Relaxed structures from a DFT study of Li on Zn's site next to N on O's site in InGaZnO4 (P2/m)

They can include metastable forms and reference structures, such as a clean host or a free molecule. Learned potentials proposed many of the starting structures, and made any amorphous part.

A periodic cell (Ga24In24LiNO95Zn23, charge +2, net moment 2 μB), relaxed in HSE06:
168
Lattice="-6.6269 -7.6318 8.5523 -6.6422 7.5823 -8.6074 -3.3892 -9.5682 -8.6349" pbc="T T T"
N -9.606 -2.337 -14.342
O -9.103 -2.629 -13.254
O -13.371 -5.791 -12.829
O -9.968 -5.78 -12.654
O -6.713 -5.805 -12.712
O -11.679 -2.874 -12.664
O -8.334 2.826 -12.682
In -11.702 -4.848 -11.725
In -8.347 0.908 -11.705
In -8.382 -4.998 -11.494
In -10.192 -1.905 -11.376
O -6.831 -3.808 -10.767
O -8.377 -1.075 -10.759
O -11.722 -6.778 -10.719
O -10.008 -3.885 -10.599
O -8.362 -6.853 -10.506
Zn -11.68 -6.762 -8.728
Zn -6.701 -3.855 -8.7
Zn -8.332 -0.998 -8.704
Ga -6.668 -9.614 -8.589
Ga -15.025 -6.829 -8.612
Ga -8.367 -6.78 -8.559
Zn -5.004 -6.765 -8.631
Ga -10.026 -3.894 -8.61
O -10.082 -1.986 -8.583
Ga -5.009 -0.979 -8.569
Ga -6.667 1.866 -8.612
Ga -8.294 4.744 -8.606
O -8.408 -4.875 -8.525
O -13.394 -7.813 -8.395
O -6.738 -7.735 -8.359
O -11.623 -4.824 -8.352
O -6.624 -1.911 -8.385
O -6.686 3.759 -8.376
O -9.987 -7.687 -8.307
O -5.006 -4.784 -8.343
O -8.272 0.936 -8.336
Ga -14.602 -10.78 -6.708
O -8.414 -6.721 -6.486
O -10.033 -3.877 -6.539
O -3.421 -3.859 -6.456
O -11.677 -1.041 -6.511
O -5.062 -1.01 -6.468
O -6.687 1.837 -6.458
O -9.95 -9.561 -6.353
O -6.761 -9.598 -6.392
O -14.957 -6.728 -6.432
O -11.611 -6.706 -6.379
O -13.24 -3.847 -6.4
O -6.65 -3.786 -6.397
O -8.269 -0.967 -6.396
O -9.902 1.885 -6.355
O -5.013 -6.587 -6.322
O -8.326 4.637 -6.349
Ga -8.352 -10.539 -6.154
Ga -10.004 -7.675 -6.163
Ga -11.639 -4.825 -6.201
Ga -6.658 -1.92 -6.15
Ga -8.291 0.924 -6.182
O -4.846 4.688 -6.216
Zn -5.15 -10.612 -6.054
O -13.33 -9.689 -6.139
Zn -13.296 -7.726 -6.083
Zn -6.706 -7.651 -6.074
Ga -3.356 -7.411 -6.113
Zn -8.339 -4.796 -6.065
Ga -5.042 -4.72 -6.132
Zn -9.979 -1.95 -6.095
Zn -11.597 -10.573 -6.024
Zn -3.346 -1.919 -6.042
Zn -4.992 0.921 -6.031
Zn -6.614 3.751 -6.021
O -11.631 -4.811 -4.267
O -13.301 -1.979 -4.279
O -8.375 -10.559 -4.209
O -9.997 -7.666 -4.227
O -3.422 -7.649 -4.229
O -5.027 -4.739 -4.198
O -6.637 -1.939 -4.222
O -8.283 0.916 -4.245
O -10.001 -13.397 -4.079
O -13.278 -7.658 -4.081
O -6.685 -7.623 -4.099
O -8.293 -4.774 -4.104
O -9.954 -1.937 -4.141
O -3.311 -1.907 -4.059
O -11.607 0.936 -4.145
O -11.622 -10.541 -4.033
O -4.954 0.925 -4.044
In -13.304 -3.87 -3.163
In -11.658 -0.993 -3.186
In -8.286 -1 -3.176
In -9.963 1.88 -3.171
In -11.666 -12.465 -3.065
In -8.37 -12.456 -3.052
In -9.974 -9.573 -3.085
In -6.747 -9.559 -3.122
In -11.625 -6.678 -3.113
In -8.34 -6.689 -3.087
In -5.061 -6.642 -3.113
In -9.968 -3.842 -3.138
In -6.667 -3.819 -3.053
In -3.342 -3.815 -3.051
In -6.655 1.828 -3.061
In -13.189 -9.498 -3.021
In -4.973 -0.983 -3.04
In -3.294 1.831 -3.004
O -11.657 -2.913 -2.192
O -11.682 -14.382 -2.061
O -6.713 -11.486 -2.095
O -8.364 -8.609 -2.093
O -3.378 -5.769 -2.094
O -10 -5.734 -2.106
O -6.682 -0.077 -2.067
O -9.935 -0.028 -2.121
O -10.006 -11.488 -1.966
O -11.592 -8.572 -1.967
O -13.302 -5.752 -2.006
O -6.679 -5.717 -1.963
O -8.326 -2.859 -1.987
O -5.011 -2.891 -2.05
O -8.366 -14.399 -1.938
O -5.158 -8.51 -1.917
O -1.657 -2.86 -1.93
O -3.289 -0.053 -1.892
Zn -11.612 -2.999 -0.279
Ga -9.892 -0.018 -0.295
Zn -6.704 -11.49 -0.114
Zn -8.343 -8.605 -0.108
Zn -9.967 -5.746 -0.114
Zn -3.339 -5.712 -0.104
Zn -4.98 -2.874 -0.061
Zn -6.622 -0.047 -0.078
Ga -10.019 -11.498 -0.032
Ga -5.072 -8.572 0.033
Ga -6.687 -5.724 -0.017
Ga -8.329 -2.89 -0.047
O -11.456 -0.982 0.144
O -8.421 -12.513 0.164
O -10.043 -9.61 0.16
O -11.683 -6.727 0.151
O -5.066 -6.684 0.203
O -6.723 -3.841 0.173
O -8.392 -1.002 0.2
O -6.649 -9.544 0.293
O -8.272 -6.669 0.272
O -9.919 -3.803 0.263
O -3.246 -3.777 0.316
O -4.908 -0.937 0.337
O -1.664 -0.988 0.373
O -9.946 -15.394 0.498
O -6.708 -5.749 2.133
O -8.262 -8.566 2.23
O -8.342 -2.92 2.183
O -9.895 -5.736 2.25
O -4.918 -2.852 2.259
Ga -6.654 -9.548 2.398
Ga -8.283 -6.698 2.445
Zn -8.313 -12.364 2.489
Zn -4.993 -6.663 2.486
Ga -9.876 -3.904 2.536
Ga -3.31 -3.828 2.454
Zn -6.626 -3.833 2.568
O -8.303 -6.691 4.387
In -8.276 -8.6 5.495
In -6.632 -5.759 5.528
O -6.636 -7.667 6.476
Li -6.651 -7.649 8.335

A periodic cell (Ga24In24LiNO95Zn23), relaxed in HSE06:
168
Lattice="-6.6269 -7.6318 8.5523 -6.6422 7.5823 -8.6074 -3.3892 -9.5682 -8.6349" pbc="T T T"
N -9.747 -2.07 -14.501
O -8.993 -2.491 -13.233
O -13.364 -5.803 -12.821
O -6.742 -5.772 -12.767
O -9.997 -5.775 -12.679
O -8.327 2.822 -12.672
O -11.747 -2.918 -12.619
In -11.712 -4.834 -11.702
In -8.365 0.908 -11.675
In -8.409 -4.933 -11.591
In -10.136 -1.907 -11.564
O -6.836 -3.815 -10.765
O -11.701 -6.759 -10.716
O -8.369 -1.052 -10.69
O -9.998 -3.869 -10.582
O -8.367 -6.791 -10.536
Zn -11.675 -6.755 -8.726
Zn -6.693 -3.88 -8.701
Zn -8.333 -1.011 -8.682
Ga -6.649 -9.616 -8.592
Ga -15.044 -6.83 -8.621
Ga -8.35 -6.775 -8.583
Zn -4.974 -6.795 -8.641
Ga -10.016 -3.89 -8.617
Ga -5.02 -0.997 -8.572
Ga -6.672 1.864 -8.606
O -13.387 -7.75 -8.469
O -8.401 -4.874 -8.467
O -10.063 -2.001 -8.459
O -6.735 -7.733 -8.397
O -6.694 3.746 -8.396
O -9.969 -7.677 -8.314
O -11.614 -4.816 -8.339
O -5.008 -4.814 -8.332
O -6.621 -1.941 -8.345
O -8.265 0.927 -8.307
Ga -14.887 -10.608 -6.616
O -13.308 -9.657 -6.529
O -14.993 -6.781 -6.45
O -8.38 -6.756 -6.472
O -10.031 -3.902 -6.494
O -11.687 -1.044 -6.485
O -5.058 -1.014 -6.455
O -6.699 -9.623 -6.413
O -11.602 -6.715 -6.374
O -13.256 -3.865 -6.392
O -3.424 -3.88 -6.446
O -6.614 -3.826 -6.362
O -8.252 -0.971 -6.369
O -9.896 1.897 -6.356
O -6.689 1.853 -6.442
O -8.325 4.69 -6.386
O -9.932 -9.565 -6.349
O -4.94 -6.687 -6.314
O -4.878 4.75 -6.293
Ga -8.308 -10.528 -6.153
Ga -9.987 -7.682 -6.17
Ga -11.641 -4.833 -6.191
Ga -8.285 0.923 -6.158
Zn -11.634 -10.556 -6.092
Zn -13.314 -7.732 -6.103
Zn -6.656 -7.683 -6.055
Ga -3.307 -7.699 -6.082
Zn -8.324 -4.821 -6.075
Ga -5.008 -4.816 -6.121
Zn -9.978 -1.959 -6.091
Ga -6.647 -1.949 -6.139
Zn -4.938 -10.512 -6.034
Zn -3.349 -1.944 -6.041
Zn -4.991 0.928 -6.044
Zn -6.616 3.795 -6.045
O -11.643 -4.822 -4.254
O -13.296 -1.982 -4.259
O -8.381 -10.547 -4.203
O -10.003 -7.674 -4.225
O -5.025 -4.765 -4.183
O -6.647 -1.94 -4.208
O -8.295 0.914 -4.221
O -10.015 -13.386 -4.102
O -11.688 -10.513 -4.093
O -13.29 -7.671 -4.104
O -6.679 -7.636 -4.067
O -3.415 -7.551 -4.115
O -8.299 -4.792 -4.1
O -9.952 -1.933 -4.118
O -3.312 -1.912 -4.059
O -11.59 0.929 -4.119
O -4.958 0.938 -4.059
In -11.694 -12.451 -3.116
In -8.379 -12.452 -3.072
In -10.005 -9.581 -3.11
In -6.741 -9.568 -3.07
In -11.641 -6.697 -3.12
In -8.34 -6.705 -3.086
In -5.044 -6.655 -3.054
In -13.306 -3.87 -3.139
In -9.974 -3.852 -3.133
In -6.662 -3.832 -3.071
In -11.638 -0.992 -3.119
In -8.298 -0.994 -3.117
In -4.974 -0.977 -3.053
In -6.652 1.849 -3.076
In -9.965 1.871 -3.1
In -13.261 -9.502 -3.038
In -3.341 -3.819 -3.042
In -1.656 -0.966 -3.042
In -3.31 1.861 -3.023
O -11.65 -2.935 -2.162
O -11.703 -14.357 -2.098
O -6.753 -11.505 -2.06
O -8.389 -8.622 -2.08
O -10.008 -5.758 -2.106
O -5.021 -2.885 -2.054
O -6.661 -0.054 -2.078
O -8.378 -14.366 -1.971
O -10.047 -11.482 -1.987
O -11.623 -8.598 -1.972
O -13.301 -5.772 -2
O -3.377 -5.719 -2.033
O -8.316 -2.893 -1.99
O -9.925 -0.033 -2.027
O -5.096 -8.56 -1.906
O -6.684 -5.728 -1.947
O -1.663 -2.867 -1.933
O -3.31 -0.033 -1.918
Zn -11.607 -2.947 -0.213
Zn -6.714 -11.501 -0.085
Zn -8.343 -8.62 -0.094
Zn -9.971 -5.755 -0.117
Zn -3.334 -5.708 -0.059
Zn -4.97 -2.871 -0.065
Ga -9.906 -0.04 -0.12
Zn -6.597 -0.042 -0.089
Ga -10.034 -11.514 -0.038
Ga -5.049 -8.599 0.028
Ga -6.677 -5.743 -0.002
Ga -8.309 -2.901 -0.047
Ga -1.655 -2.828 0.019
O -11.502 -0.992 0.13
O -8.317 -1.029 0.142
O -8.437 -12.509 0.161
O -10.052 -9.626 0.164
O -11.689 -6.744 0.157
O -5.062 -6.708 0.21
O -6.702 -3.859 0.184
O -6.643 -9.548 0.301
O -8.274 -6.678 0.281
O -9.902 -3.819 0.261
O -3.252 -3.769 0.326
O -1.657 -0.98 0.26
O -4.893 -0.935 0.333
O -9.942 -15.392 0.367
O -6.702 -5.76 2.14
O -8.268 -8.57 2.233
O -9.902 -5.712 2.239
O -8.332 -2.917 2.163
O -4.909 -2.843 2.274
Ga -6.656 -9.557 2.422
Ga -8.295 -6.691 2.446
Zn -8.339 -12.434 2.5
Zn -4.982 -6.672 2.515
Ga -9.916 -3.846 2.461
Zn -6.622 -3.828 2.547
Ga -3.286 -3.799 2.47
O -8.315 -6.685 4.378
In -6.638 -5.748 5.525
O -6.648 -7.655 6.455
Li -6.624 -7.651 8.317

A periodic cell (Ga24In24LiNO95Zn23, charge -1, net moment 1 μB), relaxed in HSE06:
168
Lattice="-6.6269 -7.6318 8.5523 -6.6422 7.5823 -8.6074 -3.3892 -9.5682 -8.6349" pbc="T T T"
N -9.763 -2.063 -14.52
O -9.007 -2.486 -13.252
O -13.366 -5.801 -12.822
O -6.738 -5.774 -12.772
O -10.001 -5.774 -12.681
O -8.329 2.823 -12.672
In -11.713 -4.833 -11.7
In -8.367 0.908 -11.674
In -8.408 -4.927 -11.592
In -10.136 -1.908 -11.568
O -6.826 -3.822 -10.753
O -11.706 -6.758 -10.713
O -8.376 -1.048 -10.688
O -10.006 -3.868 -10.579
O -8.37 -6.789 -10.537
Zn -11.678 -6.754 -8.723
Zn -6.694 -3.879 -8.699
Zn -8.337 -1.009 -8.682
Ga -6.653 -9.615 -8.594
Ga -15.046 -6.828 -8.621
Ga -8.353 -6.772 -8.585
Zn -4.978 -6.793 -8.642
Ga -10.02 -3.888 -8.616
Ga -5.022 -0.995 -8.571
Ga -6.676 1.867 -8.605
O -13.39 -7.749 -8.47
O -8.405 -4.873 -8.461
O -10.068 -1.997 -8.452
O -6.737 -7.733 -8.398
O -6.698 3.749 -8.394
O -9.972 -7.676 -8.315
O -11.619 -4.815 -8.335
O -5.006 -4.814 -8.324
O -6.625 -1.938 -8.336
O -8.269 0.93 -8.304
Ga -14.892 -10.607 -6.613
O -13.312 -9.655 -6.535
O -14.996 -6.781 -6.453
O -8.383 -6.757 -6.473
O -10.035 -3.9 -6.492
O -11.692 -1.04 -6.483
O -5.059 -1.012 -6.453
O -9.934 -9.566 -6.354
O -6.703 -9.622 -6.418
O -11.605 -6.715 -6.376
O -13.26 -3.862 -6.391
O -3.424 -3.879 -6.444
O -6.616 -3.825 -6.362
O -8.257 -0.968 -6.367
O -9.9 1.9 -6.355
O -6.692 1.855 -6.441
O -8.329 4.693 -6.391
O -4.944 -6.688 -6.316
O -4.882 4.751 -6.298
Ga -8.312 -10.528 -6.154
Ga -9.99 -7.682 -6.171
Ga -11.644 -4.832 -6.191
Ga -8.29 0.925 -6.157
Zn -11.638 -10.556 -6.091
Zn -13.317 -7.732 -6.101
Zn -6.66 -7.682 -6.057
Ga -3.312 -7.696 -6.086
Zn -8.327 -4.82 -6.08
Ga -5.01 -4.815 -6.126
Zn -9.981 -1.957 -6.092
Ga -6.65 -1.947 -6.144
Zn -4.946 -10.51 -6.036
Zn -3.351 -1.943 -6.042
Zn -4.993 0.931 -6.046
Zn -6.62 3.796 -6.043
O -11.646 -4.821 -4.253
O -13.299 -1.981 -4.257
O -8.381 -10.546 -4.206
O -10.005 -7.673 -4.227
O -5.026 -4.765 -4.186
O -6.649 -1.939 -4.21
O -8.299 0.916 -4.22
O -10.015 -13.387 -4.103
O -11.684 -10.515 -4.097
O -13.294 -7.669 -4.106
O -6.681 -7.636 -4.07
O -3.417 -7.549 -4.119
O -8.301 -4.791 -4.103
O -9.956 -1.931 -4.118
O -3.313 -1.911 -4.06
O -11.593 0.929 -4.119
O -4.96 0.938 -4.061
O -5.108 -10.499 -4.015
In -11.694 -12.451 -3.112
In -8.381 -12.451 -3.072
In -10.007 -9.58 -3.11
In -6.743 -9.567 -3.07
In -11.645 -6.697 -3.119
In -8.343 -6.704 -3.088
In -5.047 -6.655 -3.057
In -13.309 -3.87 -3.137
In -9.976 -3.852 -3.134
In -6.665 -3.831 -3.075
In -11.641 -0.991 -3.117
In -8.301 -0.993 -3.117
In -4.978 -0.976 -3.056
In -9.967 1.872 -3.098
In -6.654 1.852 -3.076
In -13.264 -9.507 -3.038
In -3.345 -3.818 -3.045
In -1.659 -0.965 -3.041
In -3.312 1.863 -3.025
O -11.653 -2.933 -2.16
O -11.703 -14.361 -2.097
O -6.755 -11.503 -2.059
O -8.391 -8.62 -2.08
O -10.011 -5.756 -2.106
O -5.024 -2.884 -2.056
O -6.664 -0.053 -2.078
O -8.38 -14.365 -1.97
O -10.044 -11.482 -1.984
O -11.627 -8.597 -1.97
O -13.305 -5.769 -1.997
O -3.382 -5.717 -2.033
O -8.319 -2.892 -1.989
O -9.929 -0.033 -2.026
O -5.099 -8.559 -1.907
O -6.687 -5.727 -1.948
O -1.668 -2.867 -1.933
O -3.314 -0.032 -1.92
Zn -11.61 -2.946 -0.21
Zn -6.716 -11.499 -0.085
Zn -8.346 -8.618 -0.095
Zn -9.974 -5.755 -0.117
Zn -3.337 -5.708 -0.06
Zn -4.974 -2.871 -0.067
Ga -9.91 -0.039 -0.117
Zn -6.6 -0.041 -0.09
Ga -10.033 -11.512 -0.037
Ga -5.051 -8.597 0.027
Ga -6.679 -5.742 -0.004
Ga -8.311 -2.9 -0.046
Ga -1.658 -2.827 0.019
O -11.508 -0.991 0.13
O -8.32 -1.028 0.14
O -8.437 -12.509 0.164
O -10.054 -9.624 0.167
O -11.692 -6.741 0.16
O -5.065 -6.706 0.211
O -6.703 -3.859 0.182
O -6.646 -9.546 0.301
O -8.275 -6.677 0.282
O -9.905 -3.819 0.26
O -3.256 -3.768 0.325
O -1.66 -0.979 0.255
O -4.896 -0.936 0.329
O -9.945 -15.39 0.362
O -6.704 -5.758 2.14
O -8.269 -8.569 2.233
O -9.903 -5.712 2.236
O -8.334 -2.916 2.155
O -4.912 -2.842 2.272
Ga -6.659 -9.556 2.424
Ga -8.297 -6.689 2.445
Zn -8.34 -12.434 2.5
Zn -4.985 -6.671 2.516
Ga -9.918 -3.845 2.461
Zn -6.625 -3.826 2.547
Ga -3.29 -3.798 2.47
O -8.316 -6.686 4.377
In -6.64 -5.748 5.526
O -6.65 -7.655 6.458
Li -6.626 -7.65 8.32

A periodic cell (Ga24In24LiNO95Zn23, net moment 2 μB), relaxed in HSE06:
168
Lattice="-6.6269 -7.6318 8.5523 -6.6422 7.5823 -8.6074 -3.3892 -9.5682 -8.6349" pbc="T T T"
N -9.928 -1.924 -14.864
O -13.353 -5.808 -12.819
O -6.699 -5.784 -12.787
O -8.374 -2.916 -12.805
O -10.007 -0.083 -12.806
O -9.997 -5.783 -12.695
O -11.604 -2.896 -12.746
O -8.313 2.816 -12.66
In -11.673 -4.843 -11.732
In -8.359 -4.837 -11.682
In -6.682 -1.956 -11.669
In -8.33 0.9 -11.666
In -10.006 -1.972 -11.624
O -11.707 -6.755 -10.703
O -6.727 -3.874 -10.679
O -8.355 -1.019 -10.67
O -8.362 -6.735 -10.561
O -10.017 -3.887 -10.573
Zn -5.014 -6.762 -8.664
Zn -11.678 -6.743 -8.716
Zn -6.685 -3.868 -8.687
Zn -8.335 -1.006 -8.676
Ga -13.391 -9.616 -8.626
Ga -15.019 -6.79 -8.627
Ga -8.368 -6.741 -8.618
Ga -10.021 -3.885 -8.622
Ga -5.032 -0.999 -8.597
Ga -6.682 1.859 -8.593
O -13.393 -7.735 -8.425
O -6.758 -7.718 -8.408
O -8.408 -4.855 -8.425
O -10.057 -2.001 -8.448
O -6.723 3.74 -8.378
O -9.971 -7.66 -8.32
O -11.619 -4.807 -8.326
O -4.978 -4.794 -8.307
O -6.628 -1.927 -8.3
O -8.279 0.932 -8.301
O -13.328 -9.626 -6.467
O -15 -6.725 -6.475
O -8.394 -6.739 -6.463
O -10.04 -3.883 -6.468
O -11.683 -1.039 -6.476
O -9.948 -9.55 -6.361
O -6.755 -9.598 -6.437
O -11.595 -6.69 -6.358
O -3.404 -3.859 -6.442
O -13.242 -3.84 -6.376
O -5.053 -1.013 -6.435
O -6.704 1.833 -6.431
O -8.355 4.678 -6.406
O -4.981 -6.636 -6.329
O -6.621 -3.808 -6.343
O -8.269 -0.964 -6.344
O -9.912 1.885 -6.343
O -4.902 4.737 -6.29
Ga -14.892 -10.593 -6.201
Ga -8.342 -10.53 -6.166
Zn -5.038 -10.522 -6.163
Ga -9.988 -7.668 -6.162
Ga -11.635 -4.811 -6.16
Zn -11.64 -10.557 -6.088
Zn -13.31 -7.683 -6.096
Zn -6.688 -7.662 -6.082
Ga -3.349 -7.548 -6.144
Zn -8.336 -4.805 -6.067
Ga -5.01 -4.764 -6.134
Zn -9.984 -1.953 -6.055
Ga -6.654 -1.929 -6.132
Ga -8.303 0.917 -6.127
Zn -6.643 3.771 -6.051
Zn -3.342 -1.922 -6.041
Zn -4.995 0.923 -6.04
O -8.352 -10.54 -4.218
O -9.997 -7.674 -4.219
O -11.644 -4.812 -4.215
O -5.01 -4.784 -4.191
O -13.292 -1.981 -4.232
O -6.666 -1.935 -4.191
O -8.314 0.908 -4.183
O -9.994 -13.396 -4.099
O -11.639 -10.538 -4.101
O -13.289 -7.671 -4.109
O -6.656 -7.639 -4.093
O -8.31 -4.787 -4.083
O -9.963 -1.933 -4.073
O -3.315 -1.91 -4.057
O -11.585 0.922 -4.09
O -4.969 0.942 -4.055
In -11.664 -12.456 -3.099
In -8.353 -12.443 -3.09
In -9.996 -9.58 -3.101
In -6.68 -9.563 -3.128
In -11.645 -6.719 -3.102
In -8.333 -6.708 -3.089
In -5.02 -6.695 -3.078
In -13.295 -3.863 -3.097
In -9.984 -3.85 -3.075
In -6.664 -3.84 -3.074
In -3.343 -3.828 -3.058
In -11.647 -0.995 -3.078
In -8.32 -0.99 -3.059
In -4.993 -0.978 -3.062
In -9.964 1.858 -3.057
In -6.643 1.869 -3.056
In -1.668 -0.962 -3.041
In -3.32 1.882 -3.036
O -11.689 -14.372 -2.095
O -6.683 -11.473 -2.121
O -8.348 -8.632 -2.105
O -10.006 -5.773 -2.091
O -3.372 -5.762 -2.075
O -11.657 -2.912 -2.071
O -5.02 -2.896 -2.065
O -6.671 -0.046 -2.06
O -8.369 -14.349 -1.961
O -9.998 -11.483 -1.987
O -11.648 -8.626 -1.989
O -5.026 -8.607 -1.968
O -13.296 -5.769 -1.985
O -6.665 -5.748 -1.964
O -8.313 -2.895 -1.959
O -1.681 -2.876 -1.935
O -9.979 -0.049 -1.932
O -3.334 -0.019 -1.933
Zn -6.682 -11.476 -0.123
Zn -8.329 -8.614 -0.117
Zn -9.983 -5.749 -0.103
Zn -3.343 -5.734 -0.081
Zn -11.651 -2.861 -0.087
Zn -4.992 -2.881 -0.077
Zn -6.647 -0.032 -0.074
Ga -10.01 -11.491 -0.044
Ga -5.03 -8.611 -0.016
Ga -6.674 -5.754 -0.018
Ga -8.325 -2.901 -0.015
Ga -1.691 -2.856 0.006
Ga -3.32 -0.037 0.007
O -8.401 -12.471 0.14
O -10.048 -9.606 0.152
O -11.699 -6.75 0.158
O -5.062 -6.729 0.174
O -6.713 -3.873 0.181
O -8.374 -1.022 0.186
O -1.731 -1 0.239
O -9.951 -15.358 0.347
O -6.626 -9.539 0.276
O -8.274 -6.677 0.275
O -9.932 -3.807 0.28
O -3.284 -3.801 0.31
O -4.934 -0.945 0.319
O -11.638 -0.92 0.375
O -6.69 -5.772 2.138
O -8.251 -8.572 2.233
O -9.903 -5.725 2.229
O -8.332 -2.923 2.152
O -4.92 -2.846 2.272
Ga -6.64 -9.543 2.441
Ga -8.29 -6.693 2.443
Zn -8.314 -12.382 2.516
Zn -4.984 -6.686 2.539
Ga -9.922 -3.855 2.453
Zn -6.629 -3.841 2.55
Ga -3.31 -3.818 2.474
O -8.315 -6.685 4.377
In -6.635 -5.753 5.528
O -6.667 -7.654 6.477
Li -6.671 -7.66 8.328

A periodic cell (Ga24In24LiNO95Zn23, charge -1, net moment 1 μB), relaxed in HSE06:
168
Lattice="-6.6269 -7.6318 8.5523 -6.6422 7.5823 -8.6074 -3.3892 -9.5682 -8.6349" pbc="T T T"
N -9.972 -1.954 -14.835
O -13.35 -5.807 -12.827
O -6.7 -5.783 -12.799
O -8.34 -2.932 -12.793
O -10.004 -0.049 -12.792
O -10.001 -5.778 -12.696
O -11.659 -2.926 -12.693
O -8.311 2.818 -12.667
In -11.678 -4.836 -11.711
In -8.356 -4.824 -11.694
In -10.005 -1.972 -11.704
In -6.693 -1.967 -11.682
In -8.343 0.894 -11.682
O -11.702 -6.754 -10.705
O -6.712 -3.882 -10.67
O -8.364 -1.024 -10.677
O -8.362 -6.728 -10.568
O -10.009 -3.877 -10.57
Zn -5.011 -6.751 -8.677
Zn -11.68 -6.747 -8.717
Zn -6.684 -3.868 -8.688
Zn -8.338 -1.007 -8.696
Ga -13.378 -9.623 -8.646
Ga -8.363 -6.742 -8.625
Ga -10.017 -3.883 -8.633
Ga -5.033 -1.001 -8.601
Ga -6.683 1.863 -8.6
O -13.391 -7.735 -8.446
O -6.757 -7.715 -8.417
O -8.406 -4.857 -8.418
O -10.054 -2.001 -8.422
O -6.721 3.741 -8.395
O -9.967 -7.66 -8.326
O -11.613 -4.807 -8.325
O -4.981 -4.786 -8.297
O -6.631 -1.925 -8.296
O -8.277 0.929 -8.299
O -13.342 -9.628 -6.476
O -15.006 -6.746 -6.477
O -8.39 -6.748 -6.46
O -10.037 -3.89 -6.461
O -11.687 -1.037 -6.471
O -9.953 -9.552 -6.362
O -6.76 -9.603 -6.445
O -11.596 -6.698 -6.364
O -3.404 -3.857 -6.435
O -13.243 -3.842 -6.374
O -5.05 -1.011 -6.437
O -6.7 1.843 -6.439
O -8.357 4.68 -6.421
O -4.976 -6.651 -6.323
O -6.617 -3.812 -6.34
O -8.264 -0.962 -6.34
O -9.912 1.887 -6.346
O -4.908 4.748 -6.301
Ga -14.959 -10.556 -6.248
Ga -8.344 -10.528 -6.163
Ga -9.987 -7.672 -6.164
Ga -3.351 -7.63 -6.19
Ga -11.634 -4.818 -6.167
Zn -11.66 -10.552 -6.095
Zn -5.025 -10.513 -6.137
Zn -13.321 -7.695 -6.103
Zn -6.675 -7.67 -6.078
Zn -8.332 -4.812 -6.075
Ga -5.004 -4.783 -6.138
Zn -9.983 -1.954 -6.068
Ga -6.652 -1.932 -6.139
Ga -8.298 0.921 -6.139
Zn -6.64 3.789 -6.052
Zn -3.342 -1.924 -6.037
Zn -4.995 0.929 -6.049
O -8.358 -10.539 -4.216
O -9.997 -7.677 -4.219
O -11.645 -4.822 -4.223
O -5.011 -4.781 -4.191
O -13.295 -1.977 -4.229
O -6.66 -1.936 -4.196
O -8.305 0.916 -4.197
O -9.995 -13.398 -4.103
O -11.635 -10.538 -4.106
O -13.286 -7.674 -4.112
O -6.659 -7.646 -4.086
O -8.305 -4.792 -4.088
O -9.961 -1.934 -4.083
O -3.309 -1.905 -4.054
O -11.589 0.92 -4.091
O -4.969 0.945 -4.065
In -11.666 -12.455 -3.107
In -8.354 -12.442 -3.096
In -9.999 -9.583 -3.101
In -6.68 -9.571 -3.101
In -11.649 -6.726 -3.105
In -8.329 -6.713 -3.092
In -5.008 -6.699 -3.088
In -13.297 -3.868 -3.104
In -9.982 -3.855 -3.091
In -6.66 -3.843 -3.078
In -3.341 -3.827 -3.061
In -11.641 -0.995 -3.066
In -8.314 -0.988 -3.077
In -4.99 -0.974 -3.066
In -9.958 1.862 -3.072
In -6.64 1.879 -3.065
In -1.663 -0.959 -3.017
In -3.321 1.886 -3.047
O -11.699 -14.366 -2.113
O -6.71 -11.489 -2.095
O -8.354 -8.634 -2.097
O -10.005 -5.778 -2.099
O -3.371 -5.744 -2.067
O -11.652 -2.929 -2.095
O -5.021 -2.891 -2.069
O -6.667 -0.04 -2.073
O -8.35 -14.339 -1.982
O -10.002 -11.486 -1.984
O -11.651 -8.631 -1.989
O -5.014 -8.606 -1.964
O -13.3 -5.775 -1.99
O -6.661 -5.75 -1.966
O -8.31 -2.896 -1.968
O -9.953 -0.04 -1.961
O -1.68 -2.882 -1.939
O -3.341 -0.011 -1.939
Zn -6.684 -11.476 -0.11
Zn -8.328 -8.616 -0.109
Zn -9.979 -5.752 -0.11
Zn -3.342 -5.731 -0.083
Zn -11.638 -2.863 -0.104
Zn -4.99 -2.878 -0.081
Zn -6.641 -0.03 -0.084
Ga -8.379 -14.363 -0.034
Ga -10.01 -11.493 -0.042
Ga -5.024 -8.611 -0.025
Ga -6.672 -5.755 -0.022
Ga -8.322 -2.899 -0.022
Ga -1.69 -2.85 0.011
Ga -3.316 -0.036 0.011
O -8.401 -12.463 0.154
O -10.049 -9.606 0.153
O -11.698 -6.75 0.154
O -5.061 -6.729 0.18
O -6.71 -3.874 0.175
O -8.356 -1.022 0.175
O -1.738 -1.001 0.204
O -9.952 -15.285 0.282
O -6.621 -9.536 0.277
O -8.272 -6.677 0.271
O -9.922 -3.817 0.271
O -3.287 -3.799 0.309
O -11.575 -0.953 0.305
O -4.937 -0.943 0.31
O -6.692 -5.769 2.135
O -8.333 -2.92 2.143
O -8.251 -8.57 2.228
O -9.9 -5.72 2.228
O -4.923 -2.843 2.27
Ga -6.64 -9.544 2.447
Ga -8.29 -6.69 2.449
Ga -9.933 -3.84 2.443
Zn -8.321 -12.408 2.507
Zn -4.986 -6.686 2.54
Zn -6.633 -3.838 2.549
Ga -3.308 -3.813 2.47
O -8.309 -6.69 4.38
In -6.63 -5.752 5.547
O -6.658 -7.653 6.492
Li -6.634 -7.637 8.386
